According to r²SCAN+rVV10, a hexagonal Zn2Sr2LiAs3(0001) slab in P6_3/mmc, No. 194 has an ionization potential (IP) of 4.73 eV.
At the r2SCAN level, rhombohedral Re2Ti3C4 in R-3m, No. 166 shows an atomic volume of 10.7 A^3/atom.
At the HSE06 level, monoclinic AlIn3Cs4Te8 in Cc, No. 9 shows a calculated smallest direct band-gap energy Eg,dir of 2.30 eV and a calculated Eg^SOC of 2.10 eV.
At the r2SCAN level, rhombohedral PdPbTe2F2 in R-3m, No. 166 shows a net magnetization of 0.00 μB/atom.